{"compound": "Cu2Sc", "space_group": "I4/mmm, no. 139", "method": "HSE06 hybrid DFT", "remark": "not checked against measurements", "ballistic conductance per area (across the (001) plane) [×10¹⁵ S/m²]": 0.472, "ballistic conductance per area (across the (100) plane) [×10¹⁵ S/m²]": 0.517, "ballistic conductance per area (across the (110) plane) [×10¹⁵ S/m²]": 0.562, "ballistic conductance per area (across the (101) plane) [×10¹⁵ S/m²]": 0.526, "ballistic conductance per area (across the (111) plane) [×10¹⁵ S/m²]": 0.556, "ballistic conductance per area (mean over all planes) [×10¹⁵ S/m²]": 0.530}
{"compound": "ZrNiH3", "space_group": "Cmcm", "system": "r2SCAN structure, axes a < c < b", "method": "r2SCAN meta-GGA", "ballistic conductance per area (across the (001) plane) [×10¹⁵ S/m²]": 0.509, "ballistic conductance per area (across the (100) plane) [×10¹⁵ S/m²]": 0.564, "ballistic conductance per area (across the (010) plane) [×10¹⁵ S/m²]": 0.459, "ballistic conductance per area (across the (110) plane) [×10¹⁵ S/m²]": 0.565, "ballistic conductance per area (across the (101) plane) [×10¹⁵ S/m²]": 0.578, "ballistic conductance per area (across the (011) plane) [×10¹⁵ S/m²]": 0.495}
{"compound": "Bi4Cd3Ba2", "space_group": "Cmce, no. 64", "system": "r2SCAN-relaxed structure, a < c < b", "method": "r2SCAN+SOC", "remark": "without dispersion, so weakly bound layers or chains may lie too far apart", "ballistic conductance per area (across the (111) plane) [×10¹⁵ S/m²]": 0.212}
{"compound": "MnP-type IrSi", "space_group": "Pnma", "system": "r2SCAN structure, axes b < a < c", "method": "HSE06 hybrid DFT", "remark": "the lattice has imaginary phonons at 295 K in one or more functionals", "ballistic conductance per area (across the (001) plane) [×10¹⁵ S/m²]": 0.297, "ballistic conductance per area (across the (100) plane) [×10¹⁵ S/m²]": 0.163, "ballistic conductance per area (across the (010) plane) [×10¹⁵ S/m²]": 0.673, "ballistic conductance per area (across the (110) plane) [×10¹⁵ S/m²]": 0.586, "ballistic conductance per area (across the (101) plane) [×10¹⁵ S/m²]": 0.221, "ballistic conductance per area (across the (011) plane) [×10¹⁵ S/m²]": 0.622}
{"compound": "KAu3Sn3", "space_group": "Pmmn", "system": "r2SCAN structure, axes a < b < c", "method": "r2SCAN+SOC", "ballistic conductance per area (across the (111) plane) [×10¹⁵ S/m²]": 0.362}
{"compound": "Mg3FeAl9Si5", "space_group": "P-62m", "system": "r2SCAN structure", "method": "LAK", "ballistic conductance per area (across the (0001) plane) [×10¹⁵ S/m²]": 0.229, "ballistic conductance per area (across the (10-10) plane) [×10¹⁵ S/m²]": 0.241, "ballistic conductance per area (across the (11-20) plane) [×10¹⁵ S/m²]": 0.245, "ballistic conductance per area (across the (10-11) plane) [×10¹⁵ S/m²]": 0.243}
{"compound": "bcc cesium", "system": "r2SCAN-relaxed structure", "method": "r2SCAN meta-GGA", "ballistic conductance per area (across the (001) plane) [×10¹⁵ S/m²]": 0.242, "ballistic conductance per area (across the (110) plane) [×10¹⁵ S/m²]": 0.236, "ballistic conductance per area (across the (111) plane) [×10¹⁵ S/m²]": 0.242}
{"compound": "Ir3La", "space_group": "R-3m, no. 166", "system": "r2SCAN-relaxed structure", "method": "DFT (PBEsol)", "ballistic conductance per area (across the (0001) plane) [×10¹⁵ S/m²]": 0.437, "ballistic conductance per area (across the (10-10) plane) [×10¹⁵ S/m²]": 0.452, "ballistic conductance per area (across the (11-20) plane) [×10¹⁵ S/m²]": 0.451, "ballistic conductance per area (across the (10-11) plane) [×10¹⁵ S/m²]": 0.453}
{"compound": "NbNiB2", "space_group": "Pnma", "system": "r2SCAN structure, axes b < a < c", "method": "HSE06 hybrid DFT", "ballistic conductance per area (across the (111) plane) [×10¹⁵ S/m²]": 0.333}
{"compound": "RuYSi", "space_group": "Pnma, no. 62", "system": "r2SCAN-relaxed structure, b < a < c", "method": "r2SCAN+SOC", "ballistic conductance per area (across the (111) plane) [×10¹⁵ S/m²]": 0.486}
{"compound": "Pd3Te2", "space_group": "Cmcm", "system": "r2SCAN structure, axes a < c < b", "method": "r2SCAN+SOC", "ballistic conductance per area (across the (001) plane) [×10¹⁵ S/m²]": 0.602, "ballistic conductance per area (across the (100) plane) [×10¹⁵ S/m²]": 0.584, "ballistic conductance per area (across the (010) plane) [×10¹⁵ S/m²]": 0.395, "ballistic conductance per area (across the (110) plane) [×10¹⁵ S/m²]": 0.570, "ballistic conductance per area (across the (101) plane) [×10¹⁵ S/m²]": 0.596, "ballistic conductance per area (across the (011) plane) [×10¹⁵ S/m²]": 0.580}
{"compound": "In8IrLa2", "space_group": "P4/mmm, no. 123", "system": "r2SCAN-relaxed structure", "method": "DFT (PBEsol)", "ballistic conductance per area (across the (001) plane) [×10¹⁵ S/m²]": 0.268, "ballistic conductance per area (across the (100) plane) [×10¹⁵ S/m²]": 0.466, "ballistic conductance per area (across the (110) plane) [×10¹⁵ S/m²]": 0.488, "ballistic conductance per area (across the (101) plane) [×10¹⁵ S/m²]": 0.454, "ballistic conductance per area (across the (111) plane) [×10¹⁵ S/m²]": 0.475}
{"compound": "SnLa", "space_group": "Cmcm, no. 63", "system": "crystal structure from r2SCAN, cell edges c, a, b in order of increasing length", "method": "DFT (PBEsol)", "ballistic conductance per area (across the (111) plane) [×10¹⁵ S/m²]": 0.386}
{"compound": "B33 nickel titanium", "system": "r2SCAN-relaxed structure, a < c < b", "method": "DFT (PBEsol)", "ballistic conductance per area (across the (001) plane) [×10¹⁵ S/m²]": 0.374, "ballistic conductance per area (across the (100) plane) [×10¹⁵ S/m²]": 0.374, "ballistic conductance per area (across the (010) plane) [×10¹⁵ S/m²]": 0.330, "ballistic conductance per area (across the (110) plane) [×10¹⁵ S/m²]": 0.372, "ballistic conductance per area (across the (101) plane) [×10¹⁵ S/m²]": 0.407, "ballistic conductance per area (across the (011) plane) [×10¹⁵ S/m²]": 0.364}
{"compound": "Os8Y3B6", "space_group": "Fmmm, no. 69", "system": "r2SCAN-optimized geometry with lattice parameters a < b < c", "method": "DFT (PBEsol)", "ballistic conductance per area (across the (111) plane) [×10¹⁵ S/m²]": 0.486}
{"compound": "RhNiP", "space_group": "P-62m, no. 189", "system": "r2SCAN-relaxed structure", "method": "r2SCAN+SOC", "ballistic conductance per area (across the (0001) plane) [×10¹⁵ S/m²]": 0.404, "ballistic conductance per area (across the (10-10) plane) [×10¹⁵ S/m²]": 0.406, "ballistic conductance per area (across the (11-20) plane) [×10¹⁵ S/m²]": 0.408, "ballistic conductance per area (across the (10-11) plane) [×10¹⁵ S/m²]": 0.406}